First-principles data

With HSE, we obtain for CuAl2O4 (space group Fd-3m) a net magnetization of 0.14 Bohr magnetons per atom.

Calculations on LaVN2 (space group P4/mmm, No. 123) with GGA-PBEsol (remark: not the ground state) yield a net magnetization of 0.41 Bohr magnetons per atom.